Simulation summary

We ran GGA-PBEsol on face-centered cubic elemental silver (at 10 GPa) and found that its near-Fermi-level density of states (DOS, window half-width ≈ 0.2 eV) is 0.251 states/eV per atom, its mean carrier speed at the Fermi energy is 14.52 10⁵ m/s, its unscreened plasma energy averaged over polarisation directions is 9.477 eV and its ρ0λ averaged over transport directions is 8.023 10⁻¹⁶ Ω m². Experiment gives Ag (Fm-3m) at ambient pressure a plasma energy of 9.1 eV (300 K, infrared Drude fit).